copper germanium telluride (Cc, no. 9), bismuth substitutional on germanium (BiGe), on 1 of 6 sublattice sites by WC -> electronic DOS in a window of about ±0.4 eV centered on the Fermi energy 0.312 states/eV per atom